We ran GGA-PBEsol on Ta2MoPd in P4/mmm and found that its electronic density of states near the Fermi level (within about 0.2 eV) is 0.813 states/eV per atom, its Fermi-surface average of vF is 4.291 10⁵ m/s, its Hill shear modulus is 75.59 GPa, its Young's modulus (Voigt–Reuss–Hill average) is 204.5 GPa, its single-crystal elastic constant C11 is 345.3 GPa and its single-crystal elastic constant C12 is 189.8 GPa.
We ran r²SCAN on tetragonal Nb2Ge3 in I4/mmm, tetragonal (using the W2Ge3 cell parameters) and found that its electronic density of states near the Fermi level (within about 0.2 eV) is 0.438 states/eV per atom, its Drude plasma energy ħω_p averaged over directions is 4.196 eV, its basal-plane Drude plasma energy ħω_p is 3.436 eV, its unscreened plasma frequency along c is 5.405 eV, its orientation-averaged ρλ product is 16.15 10⁻¹⁶ Ω m² and its in-plane ρλ product is 20.89 10⁻¹⁶ Ω m².
We ran r²SCAN on Rh3Cd2Sb in P-3m1 and found that its electronic density of states near the Fermi level (within about 0.2 eV) is 0.619 states/eV per atom.
When In4BN4Sb in R3m (at 3 GPa) is calculated with r²SCAN (remark: doubtful), the electronic density of states near the Fermi level (within about 0.2 eV) is 0.094 states/eV per atom.
When Sn3Ge2Pb in I-4m2 is calculated with DFT-LDA, the electronic density of states near the Fermi level (within about 0.2 eV) is 0.147 states/eV per atom.
When orthorhombic Hf2Ta2C3N in Pmmm, orthorhombic is calculated with DFT-LDA, the electronic density of states near the Fermi level (within about 0.2 eV) is 0.231 states/eV per atom.
When orthorhombic Sr2Fe3O5 in Cmmm, orthorhombic (using the Sr2Cu3O5 cell parameters) is calculated with r2SCAN+rVV10, the electronic density of states near the Fermi level (within about 0.2 eV) is 0.268 states/eV per atom, the spin polarisation of the electronic states near the Fermi level is -38.37 % and the largest single-site spin moment (m_max) is 3.321 μ_B.
We ran DFT-LDA on trigonal BaMgAu2Al2 in P-3m1, trigonal and found that its electronic density of states near the Fermi level (within about 0.2 eV) is 0.454 states/eV per atom.
When rhombohedral C2GeSi7 in R3m, rhombohedral is calculated with r2SCAN+rVV10, the electronic density of states near the Fermi level (within about 0.2 eV) is 0.107 states/eV per atom.
We ran PBEsol+SOC on cubic AgCu4Sn in F-43m, cubic and found that its electronic density of states near the Fermi level (within about 0.2 eV) is 0.385 states/eV per atom.
We ran optB88-vdW on Nb2Mo3N5 in P-6m2 and found that its electronic density of states near the Fermi level (within about 0.2 eV) is 0.399 states/eV per atom.
We ran r²SCAN on cubic MnRh2Ga in Fm-3m, cubic (ε_[001] = -1.5%, uniaxial) and found that its electronic density of states near the Fermi level (within about 0.2 eV) is 0.574 states/eV per atom, its Fermi-surface average of vF is 3.215 10⁵ m/s, its spin polarisation of the electronic states near the Fermi level is 62.80 %, its largest single-site spin moment (m_max) is 3.840 μ_B, its strain energy is 1.812 meV per atom and its longitudinal stress in uniaxial tension (+) or compression (−) is -2.915 GPa.
When tetragonal Ti4W in I4/m, tetragonal is calculated with GGA-PBEsol, the electronic density of states near the Fermi level (within about 0.2 eV) is 1.588 states/eV per atom.
We ran DFT-LDA on tetragonal WMoRu in P4/nmm, tetragonal and found that its electronic density of states near the Fermi level (within about 0.2 eV) is 0.707 states/eV per atom.
We ran r2SCAN+SOC on tetragonal Zr2AgCd in P4/mmm, tetragonal (using the Zr2AgZn cell parameters) (remark: doubtful) and found that its electronic density of states near the Fermi level (within about 0.2 eV) is 1.084 states/eV per atom.
When orthorhombic ScTa5 in Cmmm, orthorhombic is calculated with HSE03+SOC, the electronic density of states near the Fermi level (within about 0.2 eV) is 1.142 states/eV per atom.